According to r2SCAN+U and HSE06, MgSc2VO6 in P1 has a highest polar longitudinal frequency of 811 cm-1.
According to r2SCAN+SOC, holes in CaAg2F8 in I422 has a Seebeck coefficient at 900 K (doping 1e+18 per cm³) of 852 μV/K, a Seebeck coefficient at 900 K (doping 1e+19 per cm³) of 655 μV/K, a Seebeck coefficient at 900 K (doping 1e+20 per cm³) of 457 μV/K and a Seebeck coefficient at 900 K (doping 1e+21 per cm³) of 261 μV/K.
According to HSE06+SOC, electrons in Mg2Ti3O8 in P63mc has a highest power factor over relaxation time (300 K) of 23 ×10¹⁰ W/(m K² s), a highest power factor over relaxation time (600 K) of 40 ×10¹⁰ W/(m K² s) and a highest power factor over relaxation time (900 K) of 47 ×10¹⁰ W/(m K² s).
At the DFT-r2SCAN level, orthorhombic NaTaO3 in Pnma (at 300 K) shows a frequency below which heat is carried in 100 nm grains (50%) of 95 cm-1 and a frequency below which heat is carried in 100 nm grains (90%) of 351 cm-1.